Calculated properties

## Cu2Be (space group Fm-3m, cubic)
DFT-r2SCAN results
bulk modulus B: 157 GPa

## BaRh2Si2 (space group P21/c)
DFT-r2SCAN results
bulk modulus B: 111 GPa

## ScTa3Fe7Ni (space group P3m1, trigonal)
DFT-r2SCAN results
bulk modulus B: 172 GPa

## TcRu3 (space group Pmm2, orthorhombic)
DFT-r2SCAN results
bulk modulus B: 337 GPa